DFT results

With ωB97X-D3(BJ), we obtain for gaseous CrOF2⁺ (doublet, cation of: difluorooxochromium) a Hirshfeld charge on Cr of 1.22 e, a Hirshfeld charge on O of -0.03 e, a Hirshfeld charge on each F atom of -0.09 e, a Hirshfeld spin density on Cr of 1.11, a Hirshfeld spin density on O of -0.20 and a spin population (Hirshfeld) of each fluorine atom of 0.04.
Calculations on the gas-phase dissociative ionization e⁻ + Ga(NMe2)2 → Ga(NMe2) + NMe2⁺ + 2 e⁻ with r2SCAN-D4//ωB97X-D3(BJ) (remark: not checked against measurements; a ground state's spin is unsure; the ion is taken intact, though it has a lower isomer) yield a thermodynamic threshold energy at 0 K of 9.65 eV.
Calculations on a Sc dopant on a Si site in low quartz (SiO2) (charge 0, spin 1/2, about C1 symmetry, nucleus: Si with 4 O at 1.60 to 1.63 Å, 3.47 Å from the atom with the most spin) with PBEsol on HSE06 geometries (remark: HSE06, which gave the structure, may spread the hole too far; the isotropic part lacks core polarization) yield a Si-29 contact hyperfine constant of 3.45 MHz and a ²⁹Si dipolar hyperfine coupling T (A∥ = a_iso + 2T) of -0.40 MHz.
With ωB97M-V//ωB97X-D3(BJ), we obtain for the gas-phase dissociative electron attachment e⁻ + BBrI → BBr⁻ + I (remark: not checked against measurements) a thermodynamic threshold energy at 0 K of 1.66 eV.
Calculations on CH3C(C)O adsorbed on Ir(111) with RPBE//rev-vdW-DF2 (remark: the same calculation in rev-vdW-DF2 missed its lab check) yield a formation energy taking CH4(g), H2O(g) and H2(g) as reference states of 3.84 eV.
Calculations on SiBr4(ads) on Si-terminated TiSi2(111), C54 phase with rev-vdW-DF2 (remark: this method missed its lab check) yield an adsorption energy (negative values indicate binding) of -0.48 eV and a formation energy taking HBr(g), SiH4(g) and H2(g) as reference states of -3.47 eV.
With r²SCAN, we obtain for an O atom (bonded to 4 In; 2.66 Å from the defect) at an O vacancy (charge +2; the missing O was bonded to 4 In; nearest metals In at 2.5 Å, In at 2.6 Å, In at 2.6 Å, In at 2.8 Å and In at 3.3 Å) in amorphous In2O3 (remark: such values missed their lab check; a learned potential made the glass) a NQCC C_Q for ¹⁷O of 3.43 MHz and a quadrupolar asymmetry of 0.40.
Calculations on bis(cyclopentadienyl)ruthenium adsorbed on a-WO3 surface (4.1 OH nm⁻²) representing the native oxide of tungsten (slab cell with a surface area of 1.46 nm²) with transition-state theory on rev-vdW-DF2//r2SCAN+rVV10 (remark: not checked against measurements; one patch of a glass that a learned potential made) yield a molecular desorption activation energy from the local Arrhenius slope at 250 °C of 0.74 eV, a log10 of the molecular desorption rate constant in s⁻¹ at 150 °C of 8.0, a log10 of the molecular desorption rate constant in s⁻¹ at 250 °C of 9.7, a log10 of the molecular desorption rate constant in s⁻¹ at 350 °C of 10.9 and a log10 of the molecular desorption rate constant in s⁻¹ at 450 °C of 11.7.
Calculations on gaseous Ge(SiH3)2 (name: bis(silyl)germanium) with B2GP-PLYP-D3(BJ)//ωB97X-D3(BJ) (remark: not checked against measurements) yield an adiabatic ionisation energy of 7.70 eV, an EA (vertical) of 1.70 eV, an adiabatic electron affinity (AEA) of 1.93 eV and a VDE of the anion of 2.10 eV.
With HSE06 (relaxed in HSE06), we obtain for oxygen interstitial defect in amorphous In-Ga-Zn oxide of metal composition In:Ga:Zn = 4:2:3 (at the position where it settles into a peroxide moiety at charge 0, one O bridging In atoms at 2.11 and 2.29 Å, the other bridging In atoms at 2.17 and 2.21 Å) (remark: a learned potential made the glass; not checked against measurements, and a related check on crystals missed; the RPA puts such levels lower in energy; one site in one model) a (0/-2) CTL below the CBM of 0.59 eV.
Calculations on the reaction Ru(tmm)(CO)3 → Ru(tmm)(CO)2* + CO (Ru(tmm)(CO)3 = tricarbonyl(trimethylenemethane)ruthenium) at a full inhibitor layer of acetic acid (bound by AcOH + OH* → C2H3O2* + H2O; 4.1 per nm²), less one molecule per cell, on model native oxide of Mo: a-MoO3, 4.1 OH nm⁻² (surface cell area 1.46 nm², p = 10 Pa) with transition-state theory on optB88-vdW//r2SCAN+rVV10 (remark: not checked against measurements; a structure isn't fully relaxed; from a constrained structure, not a true saddle; one patch of a glass that a learned potential made; the reference layer relaxed to a lower form; the separated products may be too high; with estimated vibrations) yield a log10 of the site-normalized net reaction rate in s⁻¹ at 150 °C, with competing channels neglected of -12.4, a log10 of the site-normalized net reaction rate in s⁻¹ at 250 °C, with competing channels neglected of -10.1 and a log10 of the site-normalized net reaction rate in s⁻¹ at 350 °C, with competing channels neglected of -8.5.
Calculations on an O atom (bonded to 2 In and 1 Ga; 2.80 Å from the defect) at interstitial H (charge -1; as a hydroxyl; nearest metals Ga at 2.3 Å, In at 2.7 Å, Ga at 2.9 Å, In at 2.9 Å and Ga at 2.9 Å) in amorphous In-Ga-Zn oxide (In:Ga:Zn = 2:2:1) with r²SCAN (remark: not checked against measurements; a learned potential made the glass; metals trap two of the electrons, and in HSE06 such forms are almost never as stable as charge +1; without the cell's charged background, about 0.2 eV higher per unit of positive charge; with the core hole its sign may differ) yield an O 1s binding energy shift in the initial-state approximation, relative to the O mean in the pristine film of 0.19 eV and an initial-state O 1s core-level shift (CLS) from the same atom's binding energy in the pristine structure of 0.13 eV.